{"formula": "CrMnSb2O8(010) slab", "sg": "Cmmm", "case": "9.9 Å film", "xc": "r²SCAN+rVV10", "remark": "not the ground state; doubtful: it includes the strain energy of another functional's geometry", "surface energy [J/m2]": 0.85}
{"formula": "Mg3SSe2(010) slab", "sg": "Cc", "case": "6.2 Å film", "xc": "r²SCAN", "surface energy [J/m2]": 0.62}
{"formula": "fluorite ceria(110) slab", "case": "9.5 Å film", "xc": "HSE", "surface energy [J/m2]": 1.19, "experiment": "CeO2 (Fm-3m): mean surface energy = 0.86 J/m² (surface enthalpy, hydrated surface, averaged over facets, calorimetry on nanoparticles)"}
{"formula": "palladium silicide(100) slab", "sg": "P4/nmm", "case": "3.7 Å film", "xc": "DFT-LDA", "remark": "doubtful: it includes the strain energy of another functional's geometry", "surface energy [J/m2]": 1.71}
{"formula": "MgSc2Ir(110) slab", "sg": "Fm-3m", "case": "7.0 Å film", "xc": "r²SCAN", "surface energy [J/m2]": 1.35}
{"formula": "ThPo2Br2(001) slab", "sg": "C2/m", "case": "6.7 Å film", "xc": "GGA-PBEsol", "surface energy [J/m2]": 0.07}
{"formula": "Ta4AlSi", "sg": "I422", "case": "(100) surface, 6.2 Å film", "xc": "r²SCAN+SOC", "surface energy [J/m2]": 3.25}
{"formula": "Sr2Cu(010) slab", "sg": "C2/m", "case": "4.3 Å film", "xc": "SevenNet-l3i5 (machine-learned potential)", "surface energy [J/m2]": 0.36}
{"formula": "CoAsO4(110) slab", "sg": "Imma", "case": "8.0 Å film", "xc": "r²SCAN", "surface energy [J/m2]": 1.09}
{"formula": "HfNbCS(11-20) slab", "sg": "P-6m2", "case": "5.0 Å film", "xc": "PET-OMat-S (machine-learned potential)", "surface energy [J/m2]": 2.01}
{"formula": "Mn4GaC2As(11-20) slab", "sg": "P-6m2", "case": "7.3 Å film", "xc": "GGA-PBEsol", "surface energy [J/m2]": 2.03}
{"formula": "Mn2AuC(11-20) slab", "sg": "R-3m", "case": "7.2 Å film", "xc": "WC", "remark": "doubtful: it includes the strain energy of another functional's geometry", "surface energy [J/m2]": 2.36}
{"formula": "YFeAl4(001) slab", "sg": "Pmma", "case": "13.3 Å film", "xc": "r²SCAN", "surface energy [J/m2]": 1.47}
{"formula": "strontium zinc oxide(010) slab", "sg": "Pnma", "case": "6.6 Å film", "xc": "GGA-PBEsol", "surface energy [J/m2]": 0.99}
{"formula": "YCuAs2(100) slab", "sg": "I4/mmm", "case": "3.9 Å film", "xc": "SevenNet-l3i5 (machine-learned potential)", "surface energy [J/m2]": 0.86}
{"formula": "BaSrCl4(11-20) slab", "sg": "R-3m", "case": "7.5 Å film", "xc": "PBEsol+D3(BJ)", "remark": "doubtful: it includes the strain energy of another functional's geometry", "surface energy [J/m2]": 0.49}